When a neutral missing Tb atom (v_Tb) in RbSe₄Tb [P4/nbm] is calculated with r2SCAN (remark: 4f moments left out), the change of the net moment by a vacancy is 0.00 μB. We ran r2SCAN+rVV10 on a neutral missing Te atom (v_Te) in Sc₂SiTe [R3̄m] and found that its change of the net moment by a vacancy is 0.00 μB. When a neutral O vacancy in beta-MnO2 [P42/mnm] is calculated with r2SCAN, the change of the net moment by a vacancy is 0.00 μB. We ran r2SCAN+rVV10 on a neutral missing Sn atom (v_Sn) in AgNiSn₂ [P3̄m1] and found that its change of the net moment by a vacancy is 0.00 μB.